Calculated properties

According to HSE06 on r²SCAN geometries, an O atom (bonded to 2 In and 1 Zn; 2.82 Å from the defect) at an O vacancy holding two H (charge +2; as one H on metal and a hydroxyl; the missing O was bonded to 1 In, 1 Ga and 1 Zn; nearest metals Ga at 1.6 Å, Zn at 2.0 Å, Zn at 3.0 Å, In at 3.0 Å and In at 3.6 Å) in low-density amorphous InGaZnO4 (5.24 g/cm³) (remark: such values missed their lab check; a learned potential made the glass; the sign means little, as η is near 1) has a ¹⁷O QCC (C_Q) of 5.81 MHz.